First-principles data

Ba2 Cu1 O6 W1 in Cmc2_1
functional: r2SCAN+U
remark: the magnetic order is undecided
lead of parallel spins over the best other order: 0.0 meV per magnetic atom

CuZn4O5 in I-4
functional: r2SCAN+U
remark: the magnetic order is undecided
lead of parallel spins over the best other order: 0.0 meV per magnetic atom

Al2CrV3O12 in C2/m
functional: r2SCAN+U
remark: the magnetic order is undecided
lead of parallel spins over the best other order: 0.0 meV per magnetic atom

Ca1 Cu2 O3 in Cmmm
functional: r2SCAN+U
lead of parallel spins over the best other order: -167 meV per magnetic atom

Li3 Mn3 Sn2 in Cmmm
functional: r2SCAN
lead of parallel spins over the best other order: -85 meV per magnetic atom

Be1 Cu1 F4 in P2_1/c
functional: r2SCAN+U+rVV10
remark: the magnetic order is undecided
lead of parallel spins over the best other order: 0.0 meV per magnetic atom